First-principles data

At the PET-OMat-S+D3(BJ) (machine-learned potential) level, NaCl (space group R3m) (-3% biaxial strain parallel to (11-20)) shows a mean in-plane stress σ∥ (positive = tensile) of 0.019 GPa.